Computed values

crystal & space group & system & method & remark & volume [Å³/atom] \\
\hline
ordered AlAs$_{0.75}$Sb$_{0.25}$ & I2$_1$2$_1$2$_1$, no. 24 & - & vdW-DF3-opt2 & - & 25 \\
uranium cobalt antimonide UCoSb$_2$ & P4/nmm, no. 129 & - & MS0 & not the ground state & 21 \\
lithium uranium oxide Li$_4$UO$_5$ & I4/m, no. 87 & (001) plane strained biaxially by +1.5% & DFT-HSE06 & - & 10 \\
Nb-Co-Ti compound NbCo$_4$Ti$_5$ & P4/mmm, no. 123 & under 6 GPa & DFT-PBEsol & - & 13 \\